r2SCAN+D3(BJ) gives trigonal TaMo3S7Te in P3m1 a density of states within about 0.4 eV of the Fermi energy of 0.213 states/eV per atom.

rev-vdW-DF2 predicts that trigonal ZrMoSe2Te2 in P-3m1 (on the lattice of HfZrSe2Te2) has a density of states within about 0.4 eV of the Fermi energy of 0.676 states/eV per atom.

HSE06 hybrid DFT predicts that monoclinic ordered TaMo0.5W0.5SiC3 in Cm (+2.4% biaxial strain in the (001) plane) has a density of states within about 0.4 eV of the Fermi energy of 0.271 states/eV per atom, a strain energy of 16.29 meV per atom and an average in-plane normal stress (+ tensile, − compressive) of 8.518 GPa.

GGA-PBEsol predicts that tetragonal intermetallic Ni8In in I4/mmm (no spin) has a density of states within about 0.4 eV of the Fermi energy of 1.996 states/eV per atom and a total energy relative to the FM-initialised calculation of 12.28 meV per Ni atom.

r2SCAN meta-GGA gives cubic intermetallic ZrIrCuAl in P-43m a density of states within about 0.4 eV of the Fermi energy of 0.536 states/eV per atom and an energy per atom referenced to the F-43m atomic arrangement of 69.95 meV per atom.

HSE06 hybrid DFT predicts that tetragonal V3Se (vanadium selenide) in I-42m (+3% uniaxial strain along [001]) has a density of states within about 0.4 eV of the Fermi energy of 0.533 states/eV per atom.

r2SCAN meta-GGA gives orthorhombic ordered Ag2In0.5Ga0.5 in Cmcm (-1.5% biaxial strain in the (100) plane, other dimensions held) a density of states within about 0.4 eV of the Fermi energy of 0.216 states/eV per atom, a strain energy of 5.507 meV per atom and an average in-plane normal stress (+ tensile, − compressive) of -3.440 GPa.

GGA-PBEsol gives BaNiSi in P213 (on the lattice of BaPdSi) a density of states within about 0.4 eV of the Fermi energy of 0.419 states/eV per atom.

DFT-LDA gives trigonal ordered Sn0.5Ge0.5Pb5 in P3m1 a density of states within about 0.4 eV of the Fermi energy of 0.292 states/eV per atom.

SCAN+rVV10 predicts that triclinic CuCoBr2I2 in P1 has a density of states within about 0.4 eV of the Fermi energy of 0.857 states/eV per atom, a spin polarization around the Fermi energy of -16.15 % and a largest local spin magnetic moment μ_spin of 2.522 μ_B.

GGA-PBEsol gives tetragonal TaZrTi2O8 (tantalum zirconium titanium oxide) in P422 a density of states within about 0.4 eV of the Fermi energy of 0.419 states/eV per atom, a spin polarization around the Fermi energy of 58.89 % and a largest local spin magnetic moment μ_spin of 0.395 μ_B.

BEEF-vdW gives monoclinic intermetallic TaNb10 in C2/m (+1.5% biaxial strain in the (001) plane) a density of states within about 0.4 eV of the Fermi energy of 1.418 states/eV per atom.

PBEsol+SOC predicts that hexagonal intermetallic PtCu15 in P-6m2 has a density of states within about 0.4 eV of the Fermi energy of 0.358 states/eV per atom.

WC predicts that trigonal intermetallic HfV8Mo2W in P3m1 (at 10 GPa) has a density of states within about 0.4 eV of the Fermi energy of 0.772 states/eV per atom.

r2SCAN meta-GGA predicts that Ta2WFe in P4/mmm (spins alternating (001) planes) has a density of states within about 0.4 eV of the Fermi energy of 0.679 states/eV per atom and a largest local spin magnetic moment μ_spin of 1.565 μ_B.

HLE17 gives tetragonal intermetallic NpGa6 in P4/mmm a density of states within about 0.4 eV of the Fermi energy of 0.643 states/eV per atom and a largest local spin magnetic moment μ_spin of 5.046 μ_B.